{"formula": "gaseous MoH2", "case": "name: molybdenum dihydride", "xc": "ωB97M-V without VV10//ωB97X-D3(BJ)", "dipole moment [D]": 3.20}
{"formula": "gaseous Rh(C2H4)2(SiH3)", "xc": "ωB97X-D3(BJ)", "dipole moment [D]": 2.03}
{"formula": "arsenic–cesium neutral-atom pair in isolation", "case": "lowest electronic state found, positive when Cs carries the partial positive charge", "xc": "scalar-relativistic r2SCAN", "dipole moment (0.3 Å apart) [D]": -0.97, "dipole moment (0.35 Å apart) [D]": 1.16, "dipole moment (0.4 Å apart) [D]": -0.03, "dipole moment (0.45 Å apart) [D]": -1.83, "dipole moment (0.5 Å apart) [D]": -2.31, "dipole moment (0.6 Å apart) [D]": 1.06}
{"formula": "rhodium–rhenium neutral-atom pair in isolation", "case": "lowest electronic state found, positive when Re carries the partial positive charge", "xc": "scalar-relativistic r2SCAN", "dipole moment (0.4 Å apart) [D]": 0.69, "dipole moment (0.45 Å apart) [D]": 0.61, "dipole moment (0.5 Å apart) [D]": 0.27, "dipole moment (0.6 Å apart) [D]": 0.68, "dipole moment (0.7 Å apart) [D]": -0.02, "dipole moment (0.8 Å apart) [D]": 0.74}